## gaseous IrHCl, name: chlorohydridoiridium
ωB97M-V//ωB97X-D3(BJ) results
Ir 5d weight in the hole orbital created by vertical ionization: 78 %
Cl 3p weight in the hole orbital created by vertical ionization: 21 %
r_rms (ionized orbital, vertical ionization): 1.4 angstrom

## gaseous IrH(PF3)4, name: hydridotetrakis(trifluorophosphine)iridium
ωB97M-V//ωB97X-D3(BJ) results
Ir 5d weight in the hole orbital created by vertical ionization: 42 %
P 3p weight in the hole orbital created by vertical ionization: 23 %
P 3s weight in the hole orbital created by vertical ionization: 14 %
F 2p weight in the hole orbital created by vertical ionization: 12 %
share of the vertical-ionization hole orbital not accounted for by the isolated atoms' occupied shells: 7 %
r_rms (ionized orbital, vertical ionization): 1.9 angstrom